Calculated properties

With r²SCAN, we obtain for ordered Ga0.2Al0.8As [I-4m2] an E_form of -0.60 eV atom⁻¹.
With r²SCAN, we obtain for ZrSc2Ca3O9 [P-3m1] an E_form of -3.10 eV atom⁻¹.
With PBE, we obtain for Ga2Co9Sm3Si4 [Cmmm] an E_form of -0.50 eV atom⁻¹.
With r²SCAN, we obtain for LuLa3Ba3O9 [R3] an E_form of -3.37 eV atom⁻¹.
With mBEEF, we obtain for CuLaPO [R-3m] (remark: doubtful: it includes the strain energy of another functional's geometry) an E_form of -1.89 eV atom⁻¹.
With RPA@r2SCAN, we obtain for K3SF [Pm-3m] an E_form of -1.91 eV atom⁻¹.
With PBEsol, we obtain for Mn2B2Al MAB phase [Cmmm] an E_form of -0.53 eV atom⁻¹.
With mBEEF, we obtain for Sn3Ge5 [R3m] (remark: doubtful: it includes the strain energy of another functional's geometry) an E_form of 0.10 eV atom⁻¹.